At the ωB97M-V/C-PCM//B3LYP-D4 level, the aqueous SiH(GeH3)(OH)-GeH3 + HF reaction (Si–Ge cleavage, SiGe cluster model) (3 further explicit waters, etchant at 1 mol/L, an alternative to the lowest path found, associative path) (remark: this method missed its lab check; a structure keeps a stray imaginary mode; ωB97M-V's barriers for Ge and SiGe are far above those from measured etch rates) shows an overall free-energy barrier ΔG‡ (25 °C, largest climb from the reactants or any earlier minimum) of 84.6 kJ/mol.

According to PBE0-D3(BJ)/SMD//B3LYP-D4, the aqueous cleavage of the Si-O bond of Si(OH)2F-OSi(OH)3 (a cluster model of SiO2) by NH2O⁻ (3 further explicit waters, etchant at 1 mol/L, associative path) (remark: this method missed its lab check) has an overall free-energy barrier ΔG‡ (25 °C, largest climb from the reactants or any earlier minimum) of 71.4 kJ/mol and a log10 of the pseudo-first-order Eyring rate constant per bond in s⁻¹ at 25 °C and 1 mol/L etchant of 0.3.

At the PBE0-D3(BJ)/SMD//B3LYP-D4 level, the Zr-O hydrolysis step in acidic wet etching of ZrO2 (modeled by the Zr(OH)2F-OZr(OH)3 cluster) with aqueous H3O⁺ (3 further explicit waters, etchant at 1 mol/L, hydrolysis) (remark: this method missed its lab check; the metal has fewer neighbors than in many solids, so may react far more easily than its film; the metal may hold too few waters; ωB97M-V's barriers on metals are below measured ones; forms with a further bridge, which can be much lower, were left out) shows an overall free-energy barrier ΔG‡ (25 °C, largest climb from the reactants or any earlier minimum) of 51.1 kJ/mol and a log10 of the pseudo-first-order Eyring rate constant per bond in s⁻¹ at 25 °C and 1 mol/L etchant of 3.8.

According to PBE0-D3(BJ)/SMD//B3LYP-D4, the aqueous cleavage of the Hf-O bond of Hf(OH)3-OZr(OH)3 (a cluster model of doped or mixed HfO2) by H3PO4 (3 further explicit waters, etchant at 1 mol/L, a path on which the metal first binds the new group) (remark: this method missed its lab check; rough, as its top isn't a saddle; B3LYP-D4 and ωB97M-V disagree, so the saddle may be misplaced; the metal has fewer neighbors than in many solids, so may react far more easily than its film; the metal may hold too few waters; ωB97M-V's barriers on metals are below measured ones; forms with a further bridge, which can be much lower, were left out) has a ΔG‡(25 °C, largest rise from reactants or any earlier minimum, incl. off-path) of 71.5 kJ/mol and a log10 of the pseudo-first-order Eyring rate constant per bond in s⁻¹ at 25 °C and 1 mol/L etchant of 0.3.

According to ωB97M-V/SMD//B3LYP-D4, the aqueous-phase hydrolysis of the Si-Ge linkage by water in the SiH2(OH)-Ge(SiH3)3 cluster representing SiGe (3 further explicit waters, in pure water, an alternative to the lowest path found, direct path with no adduct) (remark: this method missed its lab check; ωB97M-V's barriers for Ge and SiGe are far above those from measured etch rates) has an overall free-energy barrier ΔG‡ (25 °C, largest climb from the reactants or any earlier minimum) of 63.1 kJ/mol.

According to ωB97M-V/SMD//B3LYP-D4, the aqueous oxidation of the Si-Si bond of SiH2(OH)-SiH3 (a cluster model of silicon) by peracetic acid (3 further explicit waters, etchant at 1 mol/L, multistep oxidation) (remark: this method missed its lab check) has an overall free-energy barrier ΔG‡ (25 °C, largest climb from the reactants or any earlier minimum) of 84.6 kJ/mol, a log10 of the pseudo-first-order Eyring rate constant per bond in s⁻¹ at 25 °C and 1 mol/L etchant of -2.0 and a log10 of the bimolecular Eyring rate constant per bond (L mol⁻¹ s⁻¹, 25 °C, dilute limit) of -2.0.

According to ωB97M-V/C-PCM//B3LYP-D4, the aqueous Si(NH2)3-NHBH2 + HF reaction (Si–N cleavage, SiBN cluster model) (3 further explicit waters, etchant at 1 mol/L, associative path) (remark: this method missed its lab check; probably overstates the barrier, as another protonated group would leave first; ωB97M-V's Si-N barriers are far below those from measured etch rates) has a ΔG‡(25 °C, largest rise from reactants or any earlier minimum, incl. off-path) of 94.0 kJ/mol and a log10 of the pseudo-first-order Eyring rate constant per bond in s⁻¹ at 25 °C and 1 mol/L etchant of -3.7.

According to LC-ωPBE-D3(BJ)/SMD//B3LYP-D4, the cleavage of the Si-N bond in Si(NH2)3-NHSiF3 (a Si3N4 model cluster) by aqueous F⁻ (3 further explicit waters, etchant at 1 mol/L, associative path) (remark: this method missed its lab check; ωB97M-V's Si-N barriers are far below those from measured etch rates) has an overall free-energy barrier ΔG‡ (25 °C, largest climb from the reactants or any earlier minimum) of 91.5 kJ/mol and a log10 of the pseudo-first-order Eyring rate constant per bond in s⁻¹ at 25 °C and 1 mol/L etchant of -3.2.

According to LC-ωPBE-D3(BJ)/SMD//B3LYP-D4, the aqueous-phase water attack that cleaves the Si-C bond of a low-k carbon-doped oxide model (the Si(OSiH3)3-CH3 cluster) (3 further explicit waters, in pure water, an alternative to the lowest path found, associative path) (remark: this method missed its lab check) has an overall free-energy barrier ΔG‡ (25 °C, largest climb from the reactants or any earlier minimum) of 208.2 kJ/mol.

At the r²SCAN-D4/SMD//B3LYP-D4 level, the aqueous cleavage of the Si-O bond of Si(OH)2-O in the ring Si(OH)2O(SiH2O)4 (a cluster model of SiO2) by HF (3 further explicit waters, etchant at 1 mol/L, an alternative to the lowest path found, associative path) (remark: this method missed its lab check) shows an overall free-energy barrier ΔG‡ (25 °C, largest climb from the reactants or any earlier minimum) of 42.4 kJ/mol.

At the PBE0-D3(BJ)/SMD//B3LYP-D4 level, the aqueous SiF3-OGe(OH)3 + H3PO4 reaction (Si–O cleavage, SiGe oxide cluster model) (3 further explicit waters, etchant at 1 mol/L, an alternative to the lowest path found, associative path) (remark: this method missed its lab check) shows an overall free-energy barrier ΔG‡ (25 °C, largest climb from the reactants or any earlier minimum) of 48.6 kJ/mol.

According to ωB97M-V/C-PCM//B3LYP-D4, Hf–O bond cleavage in Hf(OH)3-OHf(OH)3 (a cluster model of HfO2) by OH⁻ in aqueous solution (1 further explicit water, etchant at 1 mol/L, hydrolysis) (remark: this method missed its lab check; the metal has fewer neighbors than in many solids, so may react far more easily than its film; the metal may hold too few waters; with so few waters the separated reactants lie too high, so the etchant seems too reactive; ωB97M-V's barriers on metals are below measured ones; forms with a further bridge, which can be much lower, were left out) has an overall free-energy barrier ΔG‡ (25 °C, largest climb from the reactants or any earlier minimum) of 77.8 kJ/mol and a log10 of the pseudo-first-order Eyring rate constant per bond in s⁻¹ at 25 °C and 1 mol/L etchant of -0.8.

According to ωB97M-V/SMD//B3LYP-D4, the aqueous cleavage of the Si-C bond of Si(OH)3-CH2OH (a cluster model of a low-k film, as made or after a plasma) by F⁻ (3 further explicit waters, etchant at 1 mol/L, associative path) (remark: this method missed its lab check) has an overall free-energy barrier ΔG‡ (25 °C, largest climb from the reactants or any earlier minimum) of 139.5 kJ/mol, a log10 of the pseudo-first-order Eyring rate constant per bond in s⁻¹ at 25 °C and 1 mol/L etchant of -11.6 and a log10 of the bimolecular Eyring rate constant per bond (L mol⁻¹ s⁻¹, 25 °C, dilute limit) of -11.6.

According to LC-ωPBE-D3(BJ)/SMD//B3LYP-D4, the aqueous cleavage of the Si-O bond of Si(OH)3-OSiH3 (a cluster model of SiO2) by H3PO4 (3 further explicit waters, etchant at 1 mol/L, associative path) (remark: this method missed its lab check) has an overall free-energy barrier ΔG‡ (25 °C, largest climb from the reactants or any earlier minimum) of 70.4 kJ/mol and a log10 of the pseudo-first-order Eyring rate constant per bond in s⁻¹ at 25 °C and 1 mol/L etchant of 0.5.

At the ωB97M-V/C-PCM//B3LYP-D4 level, the aqueous Ge(OH)2F-OSiH3 + HCl reaction (Ge–O cleavage, SiGe oxide cluster model) (3 further explicit waters, etchant at 1 mol/L, its parts already together, associative path) (remark: this method missed its lab check) shows an overall free-energy barrier ΔG‡ (25 °C, largest climb from the reactants or any earlier minimum) of 24.7 kJ/mol and a log10 of the per-bond transition state theory rate in s⁻¹ at 25 °C with 1 M preformed etchant complex of 8.5.

According to ωB97M-V/C-PCM//B3LYP-D4, the aqueous cleavage of the Zn-O bond of Zn(OH)(H2O)2-OSn(OH)3 (a cluster model of an oxide of In, Ga, Zn or Sn, such as IGZO or ITO) by acid hydrolysis with H3O⁺ (3 further explicit waters, etchant at 1 mol/L, hydrolysis) (remark: this method missed its lab check; a structure keeps a stray imaginary mode; the metal has fewer neighbors than in many solids, so may react far more easily than its film; the metal may hold too few waters; ωB97M-V's barriers on metals are below measured ones; forms with a further bridge, which can be much lower, were left out) has an overall free-energy barrier ΔG‡ (25 °C, largest climb from the reactants or any earlier minimum) of 42.2 kJ/mol and a log10 of the pseudo-first-order Eyring rate constant per bond in s⁻¹ at 25 °C and 1 mol/L etchant of 5.4.

At the PBE0-D3(BJ)/SMD//B3LYP-D4 level, the aqueous cleavage of the Si-H bond of SiH(SiH3)2-H (a cluster model of silicon) by acid hydrolysis with H3O⁺ (3 further explicit waters, etchant at 1 mol/L, direct path with no adduct) (remark: this method missed its lab check; probably too high, as the hydronium must stay beside the bond) shows an overall free-energy barrier ΔG‡ (25 °C, largest climb from the reactants or any earlier minimum) of 133.5 kJ/mol and a log10 of the pseudo-first-order Eyring rate constant per bond in s⁻¹ at 25 °C and 1 mol/L etchant of -10.6.

At the ωB97M-V/SMD//B3LYP-D4 level, the aqueous cleavage of the Ge-Ge bond of Ge(GeH3)(OH)2-GeH3 (a cluster model of germanium) by HF with HCl (3 further explicit waters, etchant at 1 mol/L, its parts already together, an alternative to the lowest path found, associative path) (remark: this method missed its lab check; ωB97M-V's barriers for Ge and SiGe are far above those from measured etch rates) shows an overall free-energy barrier ΔG‡ (25 °C, largest climb from the reactants or any earlier minimum) of 141.6 kJ/mol.

According to ωB97M-V/SMD//B3LYP-D4, the aqueous cleavage of the Si-F bond of Si(OSiH3)(OH)2-F (a cluster model of fluorinated SiO2) by acid hydrolysis with H3O⁺ (3 further explicit waters, etchant at 1 mol/L, an alternative to the lowest path found, associative path) (remark: this method missed its lab check; probably too high, as the hydronium must stay beside the bond) has an overall free-energy barrier ΔG‡ (25 °C, largest climb from the reactants or any earlier minimum) of 103.5 kJ/mol.

According to ωB97M-V/SMD//B3LYP-D4, the aqueous cleavage of the Sn-O bond of Sn(OH)3-OGa(OH)2(H2O) (a cluster model of an oxide of In, Ga, Zn or Sn, such as IGZO or ITO) by HF (3 further explicit waters, etchant at 1 mol/L, a path on which the metal first binds the new group) (remark: this method missed its lab check; the metal has fewer neighbors than in many solids, so may react far more easily than its film; the metal may hold too few waters; ωB97M-V's barriers on metals are below measured ones; forms with a further bridge, which can be much lower, were left out) has an overall free-energy barrier ΔG‡ (25 °C, largest climb from the reactants or any earlier minimum) of 52.8 kJ/mol and a log10 of the pseudo-first-order Eyring rate constant per bond in s⁻¹ at 25 °C and 1 mol/L etchant of 3.5.

At the ωB97M-V/C-PCM//B3LYP-D4 level, the aqueous cleavage of the Si-C bond of Si(OH)3-CH3 (a cluster model of a low-k organosilicate) by HF (3 further explicit waters, etchant at 1 mol/L, a second alternative to the lowest path found, dissociative path) (remark: this method missed its lab check; rough, as a constrained structure stands in for a saddle) shows an overall free-energy barrier ΔG‡ (25 °C, largest climb from the reactants or any earlier minimum) of 187.9 kJ/mol.

According to r²SCAN-D4/SMD//B3LYP-D4, the aqueous cleavage of the Ge-O bond of GeH(GeH3)2-OH (a cluster model of germanium) by H2O2 (keeping its O-O bond) (3 further explicit waters, etchant at 1 mol/L, associative path) (remark: this method missed its lab check) has an overall free-energy barrier ΔG‡ (25 °C, largest climb from the reactants or any earlier minimum) of 79.3 kJ/mol and a log10 of the pseudo-first-order Eyring rate constant per bond in s⁻¹ at 25 °C and 1 mol/L etchant of -1.1.

At the ωB97M-V/C-PCM//B3LYP-D4 level, the breaking of the Ga-O bond in a cluster model of Ga2O3, Ga(OH)F(H2O)-OGa(OH)2(H2O), by HF with H3O⁺ participation in the aqueous phase (3 further explicit waters, etchant at 1 mol/L, its parts already together, a path on which the metal first binds the new group) (remark: this method missed its lab check; the metal has fewer neighbors than in many solids, so may react far more easily than its film; the metal may hold too few waters; ωB97M-V's barriers on metals are below measured ones; forms with a further bridge, which can be much lower, were left out) shows an overall free-energy barrier ΔG‡ (25 °C, largest climb from the reactants or any earlier minimum) of 72.1 kJ/mol and a log10 of the per-bond transition state theory rate in s⁻¹ at 25 °C with 1 M preformed etchant complex of 0.2.

At the ωB97M-V/SMD//B3LYP-D4 level, the HF-assisted Si-O hydrolysis step in aqueous etching of SiO2 (modeled by the Si(OSiH3)2(OH)-OSiH3 cluster) (3 further explicit waters, etchant at 1 mol/L, associative path) (remark: this method missed its lab check) shows an overall free-energy barrier ΔG‡ (25 °C, largest climb from the reactants or any earlier minimum) of 87.3 kJ/mol, a log10 of the pseudo-first-order Eyring rate constant per bond in s⁻¹ at 25 °C and 1 mol/L etchant of -2.5 and a log10 of the bimolecular Eyring rate constant per bond (L mol⁻¹ s⁻¹, 25 °C, dilute limit) of -2.5.

According to PBE0-D3(BJ)/SMD//B3LYP-D4, the H3O⁺-assisted cleavage of the Si–N bond of SiH(OH)2-NHSiH3 (a Si3N4 model cluster) by HF in water (3 further explicit waters, etchant at 1 mol/L, its parts already together, associative path) (remark: this method missed its lab check; ωB97M-V's Si-N barriers are far below those from measured etch rates) has an overall free-energy barrier ΔG‡ (25 °C, largest climb from the reactants or any earlier minimum) of 28.5 kJ/mol and a log10 of the per-bond transition state theory rate in s⁻¹ at 25 °C with 1 M preformed etchant complex of 7.8.

According to r²SCAN-D4/SMD//B3LYP-D4, the aqueous cleavage of the Si-N bond of Si(NH2)3-NH2 (a cluster model of silicon nitride) by water (helped by acetic acid) (3 further explicit waters, etchant at 1 mol/L, an alternative to the lowest path found, associative path) (remark: this method missed its lab check; ωB97M-V's Si-N barriers are far below those from measured etch rates) has an overall free-energy barrier ΔG‡ (25 °C, largest climb from the reactants or any earlier minimum) of 37.1 kJ/mol.

According to LC-ωPBE-D3(BJ)/SMD//B3LYP-D4, the aqueous cleavage of the Si-Ge bond of Si(GeH3)(OH)2-GeH3 (a cluster model of SiGe) by HF with HCl (3 further explicit waters, etchant at 1 mol/L, its parts already together, an alternative to the lowest path found, associative path) (remark: this method missed its lab check; ωB97M-V's barriers for Ge and SiGe are far above those from measured etch rates) has an overall free-energy barrier ΔG‡ (25 °C, largest climb from the reactants or any earlier minimum) of 102.5 kJ/mol.

According to ωB97M-V/SMD//B3LYP-D4, the aqueous oxidation of the Si-Si bond of Si(BH3⁻)(SiH3)(OH)-SiH3 (a cluster model of silicon with boron) by H2O2 (3 further explicit waters, etchant at 1 mol/L, one-step oxidation) (remark: this method missed its lab check) has an overall free-energy barrier ΔG‡ (25 °C, largest climb from the reactants or any earlier minimum) of 129.9 kJ/mol, a log10 of the pseudo-first-order Eyring rate constant per bond in s⁻¹ at 25 °C and 1 mol/L etchant of -10.0 and a log10 of the bimolecular Eyring rate constant per bond (L mol⁻¹ s⁻¹, 25 °C, dilute limit) of -10.0.

At the LC-ωPBE-D3(BJ)/SMD//B3LYP-D4 level, the Si-O hydrolysis step in acidic wet etching of SiO2 (modeled by the Si(OH)3-OSiH3 cluster) with aqueous H3O⁺ (3 further explicit waters, etchant at 1 mol/L, associative path) (remark: this method missed its lab check; probably too high, as the hydronium must stay beside the bond) shows an overall free-energy barrier ΔG‡ (25 °C, largest climb from the reactants or any earlier minimum) of 86.9 kJ/mol and a log10 of the pseudo-first-order Eyring rate constant per bond in s⁻¹ at 25 °C and 1 mol/L etchant of -2.4.

At the r²SCAN-D4/SMD//B3LYP-D4 level, the Si–N bond-breaking reaction between HF and Si(NHSiH3)(NH2)2-NH2 (silicon nitride in the cluster approximation) under aqueous conditions (3 further explicit waters, etchant at 1 mol/L, associative path) (remark: this method missed its lab check; ωB97M-V's Si-N barriers are far below those from measured etch rates) shows an overall free-energy barrier ΔG‡ (25 °C, largest climb from the reactants or any earlier minimum) of 19.7 kJ/mol and a log10 of the pseudo-first-order Eyring rate constant per bond in s⁻¹ at 25 °C and 1 mol/L etchant of 9.3.

At the PBE0-D3(BJ)/SMD//B3LYP-D4 level, the Ge(GeH3)(OH)2-GeH3 + F⁻ reaction in water (Ge-Ge cleavage, Ge cluster model) (3 further explicit waters, etchant at 1 mol/L, direct path with no adduct) (remark: this method missed its lab check; ωB97M-V's barriers for Ge and SiGe are far above those from measured etch rates) shows an overall free-energy barrier ΔG‡ (25 °C, largest climb from the reactants or any earlier minimum) of 114.9 kJ/mol and a log10 of the pseudo-first-order Eyring rate constant per bond in s⁻¹ at 25 °C and 1 mol/L etchant of -7.3.

According to DLPNO-CCSD(T)/CBS//B3LYP-D4 plus ωB97M-V/SMD solvation, the aqueous cleavage of the Si-N bond of Si(OH)2-NH in the ring Si(OH)2NH(SiH2NH) (a cluster model of silicon nitride) by HF (3 further explicit waters, etchant at 1 mol/L, direct path with no adduct) (remark: this method missed its lab check; ωB97M-V's Si-N barriers are far below those from measured etch rates) has a ΔG‡(25 °C, largest rise from reactants or any earlier minimum, incl. off-path) of 56.9 kJ/mol and a log10 of the pseudo-first-order Eyring rate constant per bond in s⁻¹ at 25 °C and 1 mol/L etchant of 2.8.